Simulation summary

PBEsol predicts that a neutral iodine vacancy (VI) (next to 2 Mg) in MgCs2I4 (#139) (periodic cell with 35 atoms) has a calculated largest energy gap near the Fermi level of 2.704 eV and a calculated energy of the lowest unoccupied state relative to the highest occupied state of 0.000 eV. PBEsol gives Ni4Nb3Ta (#107) a calculated bandgap of 0.00 eV. r²SCAN gives a neutral sodium vacancy (VNa) (site 2 of 2) in ScNa2KBr6 (#146) (40 atoms per supercell, pure elements as reference) an E_form of 4.64 eV. r²SCAN gives a neutral gallium vacancy (VGa) in GaFeRuMn (#160) (periodic cell with 32 atoms) a density of states within about 0.4 eV of the Fermi energy of 0.738 states/eV per atom, a spin polarization around the Fermi energy of 0.98 %, a net μ_spin per cell of 2.381 μ_B and a largest local magnetic moment (spin contribution) of 3.514 μ_B.